Calculated properties

a dielectric-dependent hybrid with spin–orbit coupling gives a KNbO3/KNb0.75Ta0.25O3 heterostructure, strained to KNb0.75Ta0.25O3 (001) (remark: this method failed a lab check: barrier for electrons) an electron barrier from the first layer into the second of 0.0824 eV.
r2SCAN+rVV10 with HSE06 band edges gives hexagonal MoC(10-10)/trirutile MgSb2O6(100) (remark: this method failed a lab check: a barrier's change between two metals on one substrate) an electron barrier of -0.0653 eV and a hole barrier of 3.34 eV.
r2SCAN+rVV10 predicts that Re(0001) on SnO2-ended BaSnO3(001) (cubic perovskite structure) (remark: this method failed a lab check: a work of adhesion's change between two substrates) has a work of separation of 2.09 J/m², a work of adhesion (at most twice the metal's surface energy) of 2.09 J/m² and a contact angle of 110 degrees.
r2SCAN predicts that the (110) surface plane of nickelphosphide (Ni3P) (NSP calculation) has a work function of 4.8 eV.
r2SCAN+rVV10 gives the LaAlO3(10−10)–Ir(001) interface a spacing of 1.59 Å.
r2SCAN+rVV10 gives F-43m InP(110) on Cmcm BaPdS2(110) a work of separation of 0.556 J/m², a shortest distance across of 2.76 Å and an interface dipole of 1.60 eV.
HSE06 with spin–orbit coupling predicts that In0.0625Ga0.9375As0.5625Sb0.4375/AlAs on In0.4375Ga0.5625As(001) has an electron barrier from the first layer into the second of 0.146 eV, a hole barrier from the first layer into the second of 0.880 eV, a calculated first layer's gap of 0.683 eV and a calculated second layer's gap of 1.71 eV.
r2SCAN+rVV10 gives a (311)-oriented Se1 Tl1 surface (Fm-3m, No. 225) a work function of 4.7 eV.
r2SCAN+rVV10 predicts that the cubic PbTiO3(110)/rhombohedral LaAlO3(10-14) interface, coincidence cell 2 has a work of separation of 3.16 J/m², a shortest distance across of 1.90 Å and an interface dipole of -1.33 eV.
r2SCAN+rVV10 gives the corundum-structured Al2O3(11−20)–Ir(001) interface a spacing of 1.93 Å.
r2SCAN+rVV10 with HSE06 band edges gives inverse perovskite Ti3AlN(100)/tetragonal SnO2(100), coincidence cell 3 (remark: this method failed a lab check: a barrier's change between two metals on one substrate) an electron barrier of -0.513 eV and a hole barrier of 3.37 eV.
r2SCAN predicts that a (113)-oriented Er2 Ir1 Os1 surface (P4/mmm, No. 123) has a work function of 3.4 eV.
r2SCAN+rVV10 gives R-3m PdCoO2(01-12) on P63/mmc AgAlO2(10-10) a shortest distance across of 1.84 Å and an interface dipole of 0.211 eV.
LDA against the same mixture relaxed again gives O10 Zr9 (C2, No. 5) (compare: mixture) an energy in LDA above the mixture of its competing phases of 28 meV per atom.
r2SCAN gives CaIr on amorphous Al2O3 (remark: a learned potential made the glass; this method failed a lab check: effective work function on HfO₂) an effective work function of 3.34 eV.
r2SCAN+rVV10 with HSE06 band edges predicts that monoclinic YNbO4(010)/hexagonal YCuO2(10-10) has a valence offset (film less substrate) of -1.84 eV and a conduction offset (film less substrate) of -0.582 eV.
HSE06 with spin–orbit coupling predicts that a Ga0.625In0.375As/Al0.3125In0.6875P heterostructure, strained to In0.25Ga0.75As (001) has an electron barrier from the first layer into the second of 0.666 eV, a hole barrier from the first layer into the second of 0.654 eV, a calculated first layer's gap of 0.770 eV and a calculated second layer's gap of 2.09 eV.
r2SCAN+rVV10 predicts that the orthorhombic NiGe(101)/tetragonal GeO2(110) interface has a shortest distance across of 1.92 Å and an interface dipole of -1.77 eV.
r2SCAN+rVV10 gives the cubic BP(110)/tetragonal AlInP2(112) [zincblende (110)] interface a work of separation of 1.68 J/m², a shortest distance across of 1.96 Å and an interface dipole of 0.853 eV.
r2SCAN+rVV10 predicts that the tetragonal AgInS2(101)/rhombohedral TlBiS2(0001) interface has a work of separation of 0.253 J/m², a shortest distance across of 2.91 Å and an interface dipole of 0.331 eV.
r2SCAN with HSE06 band edges predicts that Pt3Cu on an amorphous HfSiO4 substrate (remark: a learned potential made the glass; doubtful) has a hole barrier of 3.51 eV.
r2SCAN+rVV10 gives Ta2Cr3Ge (Cmcm) a work of adhesion to sapphire(0001) by r2SCAN+rVV10 of 2.92 J/m².
r2SCAN predicts that Er on InAs(110) has an interface energy of -3.68 J/m².
r2SCAN+rVV10 predicts that the CaO(001)–Rh(001) interface (remark: this method failed a lab check: a work of adhesion's change between two substrates) has a work of separation of 1.18 J/m², a work of adhesion (at most twice the metal's surface energy) of 1.18 J/m² and a contact angle of 128 degrees.